Computed values

| compound | symmetry | functional | result |
|---|---|---|---|
| tetragonal TlAg2PS4 | I-42m | r2SCANh | calculated min. direct gap 2.89 eV; density 5.27 g/cm³; decomposition energy ΔEd (compound minus competing phases) -7 meV atom⁻¹ |
| triclinic Ba3Mn2Fe2O8 | P1 | r2SCAN meta-GGA | largest site-resolved magnetic moment 3.73 Bohr magnetons; μ_0M_s 0.00 T; lowest energy among non-FM spin configurations, referenced to FM -304.1 meV per magnetic atom |